Compound & Symmetry & Functional & Density of states N(E) averaged over approximately E$_F$ ± 0.4 eV [states/eV per atom] \\
\hline
rhombohedral Pb$_6$Ge$_3$Si$_5$ & R3m, no. 160 & DFT (PBEsol) & 0.348 \\